Calculated properties

When a short-circuited W(110)/ZrO<sub>2</sub>(001)/W(110) capacitor with a polar Pca2_1 film (8 cation planes thick, bcc W strained to fit the film, abrupt single-domain model, polarization counted from cubic fluorite, with 1/2 O removed for each outermost cation at its top interface) is calculated with RPBE on r²SCAN+rVV10 geometries (remark: not checked against measurements), the difference between the polarities in the two interfaces' mean electron barrier (polarized up minus down) is -0.19 eV and the energy difference between the polarities (polarized up minus down) is 0.22 J/m².
When a short-circuited Ru(0001)/Hf<sub>0.5</sub>Zr<sub>0.5</sub>O<sub>2</sub>(111)/Ru(0001) capacitor with a polar Pca2_1 film (6 cation planes thick, ordered alloy, hcp Ru strained to fit the film, abrupt single-domain model, polarization counted from cubic fluorite, with Pt in place of the metal of the electrode's first plane at its top interface) is calculated with r²SCAN+rVV10 (remark: not checked against measurements), the difference between the polarities in the two interfaces' mean electron barrier (polarized up minus down) is -0.23 eV, the energy difference between the polarities (polarized up minus down) is -0.45 J/m² and the voltage on the top electrode that makes both polarities equally stable (to first order) is 0.69 V.